Calculated properties

Q: What does vdW-DF-cx give for tetragonal CaPd2Zn2 (P4/mbm)?
A: The density of states within about 0.4 eV of the Fermi energy is 0.340 states/eV per atom.

Q: What does optB88-vdW give for orthorhombic Sr2AuZn4Ge3 (C222)?
A: The density of states within about 0.4 eV of the Fermi energy is 0.331 states/eV per atom.

Task: estimate the BLYP result for tetragonal AuSeO4 (I-4) (remark: doubtful: the average over energy may be far from the value at the Fermi level itself, and can even change the other way).
Answer: density of states within about 0.4 eV of the Fermi energy 0.465 states/eV per atom

Task: estimate the DFT (r2SCAN) result for hexagonal Nb3Te4 (P6_3/m).
Answer: density of states within about 0.4 eV of the Fermi energy 0.412 states/eV per atom

Q: What does DFT (PBEsol) give for Cu substituting for Co in WRh2Co (Amm2) (1 in 8)?
A: The density of states within about 0.4 eV of the Fermi energy is 0.722 states/eV per atom, the electron spin polarization in an energy window around EF is -3.99 %, the cell spin magnetic moment is 3.841 μ_B and the largest atomic spin magnetic moment is 0.679 μ_B.

Task: estimate the DFT (PBEsol) result for orthorhombic Ag6Cu5Al (Amm2).
Answer: density of states within about 0.4 eV of the Fermi energy 0.316 states/eV per atom

Task: estimate the DFT (r2SCAN) result for Ag substituting for Ni (site 3 of 5) in Ni12ZnSb3 (P4/mmm) (4.17% Ag).
Answer: density of states within about 0.4 eV of the Fermi energy 0.737 states/eV per atom

Q: What does DFT (r2SCAN) give for LaMnSiN (P4/nmm)?
A: The density of states within about 0.4 eV of the Fermi energy is 0.552 states/eV per atom, the electron spin polarization in an energy window around EF is -31.65 % and the largest atomic spin magnetic moment is 2.446 μ_B.

Q: What does DFT (r2SCAN) give for v_Ge^0 (12-fold site) in tetragonal Sc10Ge4N3 (I4/mmm) (34 atoms per supercell)?
A: The density of states within about 0.4 eV of the Fermi energy is 0.666 states/eV per atom.

Task: estimate the DFT (r2SCAN) result for cubic TaNb6In (Pm-3).
Answer: density of states within about 0.4 eV of the Fermi energy 0.935 states/eV per atom

Q: What does DFT (r2SCAN) give for Ti_Nb in monoclinic TaNbWCo9 (C2) (1 of 4 replaced)?
A: The density of states within about 0.4 eV of the Fermi energy is 0.770 states/eV per atom.

Task: estimate the DFT (LDA) result for a neutral Sn vacancy (site 1 of 2) in AgSn2Sb3 (Cc) (36-atom cell) (remark: doubtful: a label or description may not fit the structure that was computed).
Answer: density of states within about 0.4 eV of the Fermi energy 0.247 states/eV per atom

Q: What does BEEF-vdW give for tetragonal FeRh4ZnPb2 (P4/mmm)?
A: The density of states within about 0.4 eV of the Fermi energy is 0.625 states/eV per atom, the electron spin polarization in an energy window around EF is -48.49 % and the largest atomic spin magnetic moment is 3.087 μ_B.

Q: What does DFT (r2SCAN) give for Sc_Pt^0 (next to 2 Si) in triclinic Sc3Pt7Si4 (P-1) (28 atoms per supercell)?
A: The density of states within about 0.4 eV of the Fermi energy is 0.445 states/eV per atom.

Task: estimate the DFT (PBEsol) result for tetragonal La2Ir4ZnGe3 (P-4m2).
Answer: density of states within about 0.4 eV of the Fermi energy 0.540 states/eV per atom

Task: estimate the DFT (PBEsol) result for Ta_Sc in cubic ScVFe4 (F-43m) (1 of 4 replaced) (remark: doubtful).
Answer: density of states within about 0.4 eV of the Fermi energy 1.260 states/eV per atom, electron spin polarization in an energy window around EF -15.21 %, cell spin magnetic moment 15.21 μ_B and largest atomic spin magnetic moment 1.494 μ_B

Task: estimate the hybrid DFT (HSE06) result for monoclinic WP2 (C2/m).
Answer: density of states within about 0.4 eV of the Fermi energy 0.207 states/eV per atom

Q: What does DFT (PBEsol) give for v_Sc^0 in cubic Sc4Os7Ge6 (Im-3m) (34 atoms per supercell)?
A: The density of states within about 0.4 eV of the Fermi energy is 0.745 states/eV per atom.

Task: estimate the DFT (LDA) result for rhombohedral Hf2Te3 (R-3).
Answer: density of states within about 0.4 eV of the Fermi energy 0.496 states/eV per atom

Task: estimate the DFT (PBEsol) result for v_Au^0 (next to 3 Al, 3 Au and 3 Ga) in monoclinic Au3GaAl2 (P2_1/m) (24 atoms per supercell).
Answer: density of states within about 0.4 eV of the Fermi energy 0.290 states/eV per atom

Q: What does hybrid DFT (HSE06) give for LaTi15Ni8 (Imm2)?
A: The density of states within about 0.4 eV of the Fermi energy is 0.845 states/eV per atom.

Task: estimate the hybrid DFT (HSE06) result for Sr_Ca in tetragonal CaRu2P2 (I4/mmm) (1 of 5 replaced).
Answer: density of states within about 0.4 eV of the Fermi energy 0.210 states/eV per atom

Task: estimate the TM result for a neutral Ge vacancy in Fe6BGe2 (P-62m) (27-atom cell).
Answer: density of states within about 0.4 eV of the Fermi energy 0.641 states/eV per atom, electron spin polarization in an energy window around EF -39.58 %, cell spin magnetic moment 39.44 μ_B and largest atomic spin magnetic moment 2.441 μ_B

Q: What does DFT (PBEsol) give for rhombohedral Sc4PdCu2Ga (R-3m)?
A: The density of states within about 0.4 eV of the Fermi energy is 0.734 states/eV per atom.